Task: estimate the transition-state theory on r²SCAN+rVV10 (no better than guessing on published processes) result for the initial uptake of bis(ethylbenzene)molybdenum with no inhibitor on bare Mo(110) against SiOCH (modelled by methylated amorphous SiO₂ with 2.8 Si-CH₃ and 1.4 OH per nm²) (p_precursor = 10 Pa) (remark: this method missed its lab check on sticking probabilities; first steps on ideal surfaces, not a film's selectivity; one patch of a glass that a learned potential made; the limits are for a further step that takes 1 s or no time; the slab may have a lower form; this approach missed its lab check on selectivity; uptake on Mo(110) may be too high; uptake on SiOCH may be too low).
Answer: lower bound on log10(r_uptake on Mo(110) / r_uptake on SiOCH) at 250 °C 11.7, lower bound on log10(r_uptake on Mo(110) / r_uptake on SiOCH) at 350 °C 10.6, log10(uptake rate on Mo(110) / uptake rate on SiOCH) at 250 °C, upper limit 15.1 and log10(uptake rate on Mo(110) / uptake rate on SiOCH) at 350 °C, upper limit 15.8